Calculated properties

We ran r²SCAN molecular dynamics on the recoil ejection of Ti from the surface of initially bare TiN(100), then modified (added O: 11.2 per nm²) (kick along the outward normal to the Ti atom, which has 1 Ti-N and 4 Ti-O bonds to the surface and lies 0.42 Å below the highest atom, 0.71 nm² cell at 0 K, one trajectory after a recoil of 23.52 eV) and found that its greatest force pulling the Ti back is 9.18 eV/Å, its rise of the Ti at the greatest force is 1.61 Å, its angle of its flight from the normal (as the Ti comes clear) is 20 degrees, its kinetic energy of its lateral motion (as the Ti comes clear) is 0.26 eV, its kinetic energy of the slab (as the Ti comes clear) is 2.35 eV and its largest displacement in the slab (as the Ti comes clear) is 1.45 Å.